compound; case; functional; remark; C 1s core ionization energy (relative to the vacuum level of the surface with no adsorbate, calibrated using one experimental peak) [eV]
pristine (001) facet of m-HfO2; C atom (bonded to 3 H and In, and to Hf of the surface) of intact adsorbed InMe3, θ = 0.95 nm⁻²; HSE06 ΔSCF on r²SCAN+rVV10 geometries; "its lab check passed, but had no case like this; the surface is metastable, as it has a lower form"; 289.01
F-terminated α-cristobalite SiO2(101) (4.9 F/nm²); "C atom (bonded to 3 H and C; C-C 1.52 Å) of intact adsorbed Hf(NEtMe)4, θ = 0.61 nm⁻²"; r²SCAN ΔSCF on r²SCAN+rVV10 geometries; its lab check passed, but had no case like this; 291.06